CH3C* dissociation into CH3* and C* on Mo(110) by r2SCAN+rVV10//rev-vdW-DF2 (remark: the same calculation in rev-vdW-DF2 missed its lab check) => barrier height from the adsorbed reactant to the transition state 1.50 eV
reaction MoH(Cp)* → MoH* + (Cp)* on Mo/N-terminated β-Mo2N(001) by optB88-vdW//rev-vdW-DF2 (remark: the same calculation in rev-vdW-DF2 missed its lab check; only an estimate, as no saddle converged) => barrier height from the adsorbed reactant to the transition state 1.49 eV
AlFI* dissociation to AlF* + I* on the RhAl(110) surface exposing both Al and Rh by RPBE//rev-vdW-DF2 (remark: a pose with a barely broken bond is lower; DFT didn't follow the whole path) => barrier height from the adsorbed reactant to the transition state 0.02 eV
elementary step CH3N(C)CH2CH(CH2)O* + * → CH3N(C)CH2CHCH2* + O* on Ni(111) by rev-vdW-DF2 (remark: this method missed its lab check) => barrier height from the adsorbed reactant to the transition state 0.44 eV
the reaction CH2CCO* → CH2C* + CO* on Rh(111) by RPBE//rev-vdW-DF2 => barrier height from the adsorbed reactant to the transition state 0.21 eV, TS energy vs. gas-phase reactant -1.86 eV
decomposition of adsorbed CH2C(C)CH2 to adsorbed CH2CC and adsorbed CH2 on Al-terminated θ-CuAl2(001) by r2SCAN+rVV10//rev-vdW-DF2 (remark: the same calculation in rev-vdW-DF2 missed its lab check; the surface itself rearranges) => barrier height from the adsorbed reactant to the transition state 1.69 eV
elementary step CH3CHCH* + * → CH3CHC* + H* on Co(0001) by optB88-vdW//rev-vdW-DF2 (remark: the same calculation in rev-vdW-DF2 missed its lab check) => barrier height from the adsorbed reactant to the transition state 0.27 eV
the reaction Ir(cyclo[C(CHCH3)CHCHCHCH])(cod)* → Ir(cod)* + cyclo[C(CHCH3)CHCHCHCH]* on Ir(111), cod: 1,5-cyclooctadiene by optB88-vdW//rev-vdW-DF2 (remark: the same calculation in rev-vdW-DF2 missed its lab check) => barrier height from the adsorbed reactant to the transition state 0.34 eV